First-principles data

Crystal, Case, Theory, Remark, Result
reaction MoH2Cp2* → MoH2(cyclo[CCHCHCHCH])(Cp)* + H* on Si-terminated tetragonal MoSi2(112) precovered with 6.1 Cl per nm², 1.65 nm² cell, RPBE//rev-vdW-DF2, "the surface itself rearranges; includes a transfer of charge that depends on the cell, and is probably overstated; the layer rearranges into a higher form than its reference, and a lower one may exist; the search may have missed a lower arrangement of the layer; may include a further rebuilding of the surface", energy barrier for the surface reaction from the adsorbed initial state 4.05 eV
decomposition of surface-bound AlH(CH3)2 to surface-bound AlH(CH3) and CH3 on aluminum-terminated NiAl(100), -, RPBE//rev-vdW-DF2, the saddle has no imaginary mode on a rigid slab; the top lies below the separated reactants or products, "energy barrier for the surface reaction from the adsorbed initial state -0.01 eV; Ea,app (from the gas-phase reactant) -1.48 eV"
the reaction CHCO* → CHC* + O* on Rh(100), -, optB88-vdW//rev-vdW-DF2, the same calculation in rev-vdW-DF2 missed its lab check, energy barrier for the surface reaction from the adsorbed initial state 1.82 eV
the reaction Ru(CH2CHCH2)2* → Ru(CH2CHCH2)(CH2CCH2)* + H* on Ru(0001), -, optB88-vdW//rev-vdW-DF2, the same calculation in rev-vdW-DF2 missed its lab check, energy barrier for the surface reaction from the adsorbed initial state 0.48 eV
CH3CH(CH3)OH(ads) → CH3CH(CH2)OH(ads) + H(ads) on Mo(110) at a Br precoverage of 5.3 nm⁻², 1.12 nm² cell, r2SCAN+rVV10//rev-vdW-DF2, "the same calculation in rev-vdW-DF2 missed its lab check on clean surfaces' barriers; the layer rearranges into a higher form than its reference, and a lower one may exist", energy barrier for the surface reaction from the adsorbed initial state 0.93 eV
the reaction Ir(acac)3* → Ir(acac)2* + acac* on Ir(211) precovered with 1.1 acac per nm², "1.82 nm² cell, acac: acetylacetonate", RPBE//rev-vdW-DF2, "DFT didn't follow the whole path; the reactant is unbound in this method, so this means little", energy barrier for the surface reaction from the adsorbed initial state 1.27 eV
reaction SiIN(C(CH3)(NCH3))(CH3)* → Me-amd* + SiI* on Sc/Si-terminated ScSi(010) (axes c < a < b), "Me-amd: N,N'-dimethylacetamidinate", optB88-vdW//rev-vdW-DF2, "the same calculation in rev-vdW-DF2 missed its lab check; the path may rise further; the barrier may be far too high, as the path may not begin at the reactant's lowest pose; only an estimate, as no saddle converged; further bonds break past the saddle", energy barrier for the surface reaction from the adsorbed initial state 1.08 eV
reaction Ni(PF3)* → Ni* + PF3* on Ni-terminated δ-Ni2Si(100) (axes b < a < c) precovered with 1.9 PF3 per nm², 1.05 nm² cell, rev-vdW-DF2, this method missed its lab check on clean surfaces' barriers, energy barrier for the surface reaction from the adsorbed initial state 0.87 eV; reverse activation barrier from the separately adsorbed products 0.85 eV